Calculated properties

| crystal | symmetry | system | functional | theoretical minimum vertical band gap [eV] |
|---|---|---|---|---|
| Si2GeO6 | C222, #21 | +2% equibiaxial strain in (010) | HSE06@PBE | 6.588 |